According to r²SCAN, LiNi$_{2}$Al$_{4}$ (space group #123) has a volume of 14 Å³ per atom.

According to r²SCAN, for the best-conducting or the mean polarisation, ZrCl$_{3}$ (space group #193) (wavelength: 633, thickness: 10) has an energy of the lowest plasmon for the best-conducting or the mean polarisation of 2.38 eV and a photon energy at which transitions between bands give an ε2 of 1 for the best-conducting or the mean polarisation of 0.39 eV.

At the r²SCAN+rVV10 level, Cs$_{6}$Pd$_{5}$Se$_{12}$ (space group #2) shows an energy of formation of -0.8 eV per atom.

According to r²SCAN, alpha-quartz-type BeF$_{2}$ has an electronic permittivity of 1.83.

At the r²SCAN level, Y$_{2}$P (space group #166) shows a net moment of 0.0 μB per atom.

According to PBEsol, for the best-conducting or the mean polarisation, Li$_{6}$Pt$_{7}$Al$_{16}$ (space group #225) (wavelength: 633, thickness: 10) (remark: above a zero of ε1 at 1.72 eV that is too damped to count) has an energy of the lowest plasmon for the best-conducting or the mean polarisation of 16.75 eV.

At the phonons alone in PBEsol, at 300 K level, Lu2GeTe (space group R-3m) shows a mean free path of electrons at 300 K of 21.4 nm.

At the r²SCAN, of the electrons alone, at long wavelengths level, BaAl$_{2}$O$_{4}$ (space group #82) shows a refractive index of 1.652 and a birefringence of 0.015. When BaAl2O4 (P63) is measured, the refractive index is 1.683 (at 589 nm).